the Fe₅Pt₄Ni(1 1 0) surface [No. 47] (4.3 Å slab) was studied in HSE, where its net magnetization equals 1.98 Bohr magnetons per atom.